DFT results

| Crystal | System | Method | Remark | Result |
|---|---|---|---|---|
| bare Ir(111) | reaction N2H4 → NH2* + NH2* (dissociative adsorption), 1.02 nm² cell | transition-state theory on rev-vdW-DF2//r2SCAN+rVV10 | r2SCAN+rVV10 missed its lab check on barriers | log10 of the rate constant of crossing the barrier in s⁻¹ (from the adsorbed state, 100 °C) 10.6; log10 of the rate constant of crossing the barrier in s⁻¹ (from the adsorbed state, 200 °C) 11.1; log10 of the rate constant of crossing the barrier in s⁻¹ (from the adsorbed state, 300 °C) 11.5; log10 of the rate constant of crossing the barrier in s⁻¹ (from the adsorbed state, 400 °C) 11.7 |
| a-SiO2 with 4.1 OH/nm² | reaction O-H* + (O)2TaCl3* → (O)3TaCl2* + HCl (later ligand exchange; following O-H* + TaCl5 → O-TaCl4* + HCl and then O-H* + O-TaCl4* → (O)2TaCl3* + HCl; the grafted Ta is bonded to two O of the surface), surface cell area 1.45 nm² | transition-state theory on HSE06-D3(BJ)//r2SCAN+rVV10 | r2SCAN+rVV10 missed its lab check on barriers; may be largely strain; one patch of a glass that a learned potential made | log10 of the rate constant of crossing the barrier in s⁻¹ (100 °C) -2.5; log10 of the rate constant of crossing the barrier in s⁻¹ (200 °C) 0.6; log10 of the rate constant of crossing the barrier in s⁻¹ (300 °C) 2.6; log10 of the rate constant of crossing the barrier in s⁻¹ (400 °C) 4.0 |
| strained H/GaN(0001) (ε∥ = −1.5%, H-covered away from the active site) | reaction CH3* + H* → CH4(g) (recombinative desorption) at two neighbouring top atoms (Ga-CH3 and Ga-H), θ(H) = 3/4, in-plane cell area 1.02 nm² | transition-state theory on r2SCAN+rVV10 | this method missed its lab check on barriers | log10 of the rate constant of crossing the barrier in s⁻¹ (700 °C) 0.0; log10 of the rate constant of crossing the barrier in s⁻¹ (900 °C) 2.2; log10 of the rate constant of crossing the barrier in s⁻¹ (1100 °C) 3.8 |
| Si(100)-(2×1):H with one H on each dimer atom | etch step (*Si)2(*SiH)SiF + HF(g) + HF(g) → (*Si)2SiF2 + *SiH2 + HF(g) (HF breaking the Si-Si dimer bond, with a second HF as the proton's relay), surface unit cell of 1.18 nm² | transition-state theory on r2SCAN+rVV10 | this method missed its lab check on barriers | log10 of the rate constant of crossing the barrier in s⁻¹ (from the adsorbed state, 25 °C) -9.2; log10 of the rate constant of crossing the barrier in s⁻¹ (from the adsorbed state, 250 °C) -0.3; log10 of the rate constant of crossing the barrier in s⁻¹ (from the adsorbed state, 600 °C) 4.4 |